Simulation summary

The reaction Ru(tmm)(CO)3 → Ru(tmm)(CO)2* + CO* (Ru(tmm)(CO)3 = tricarbonyl(trimethylenemethane)ruthenium) at a full inhibitor layer of p-toluidine (bound by toluidine → C7H8N* + ½ H2; 1.9 per nm²), less one molecule per cell, on bare ruthenium(0001) (surface cell area 1.57 nm²) was studied in optB88-vdW//r2SCAN+rVV10 (remark: not checked against measurements; an unconfirmed saddle), where its TS energy relative to separated reactants equals -2.73 eV, its activation energy Ea referenced to the adsorbed state equals 0.47 eV and its change in transition-state energy due to the inhibitor (inhibited − uninhibited, most favorable site on each) equals 0.42 eV.
Within transition-state theory on r2SCAN+rVV10, the reaction Ru(tmm)(CO)3 → Ru(tmm)(CO)2* + CO* (Ru(tmm)(CO)3 = tricarbonyl(trimethylenemethane)ruthenium) at a full inhibitor layer of p-toluidine (bound by toluidine → C7H8N* + ½ H2; 4.0 per nm²), less one molecule per cell, on bare copper(111) (lateral cell area 1.48 nm², under 10 Pa of gas) (remark: not checked against measurements; from a constrained structure, not a true saddle; the inhibitors move aside, over an unknown barrier; the product can fall back, so it assumes a further step that takes 1 s; the top may be a constrained point on the way into the layer; with estimated vibrations) is found to have a log10(r_net / s⁻¹) per site at 150 °C, competing reactions neglected of -4.0, a log10(r_net / s⁻¹) per site at 250 °C, competing reactions neglected of -5.7 and a log10(r_net / s⁻¹) per site at 350 °C, competing reactions neglected of -6.9.
HfCl4 adsorbed on a full inhibitor layer of benzoic acid (bound by PhCOOH → C7H5O2* + ½ H2; 2.0 per nm²) on bare tungsten(110) (surface cell area 1.48 nm²) was studied in r2SCAN+rVV10 (remark: not checked against measurements; the inhibitors move aside, over an unknown barrier), where its molecular adsorption energy (negative if bound) equals -0.83 eV.
MoCl5 adsorbed on (101) surface of α-cristobalite SiO2 with an areal chlorine density of 4.9 nm⁻² (lateral cell area 1.63 nm², under 10 Pa of gas) was studied in transition-state theory on r2SCAN+rVV10 (remark: not checked against measurements), where its log10 of the equilibrium fractional coverage by the intact molecule at 250 °C, ignoring reactions equals -10.1.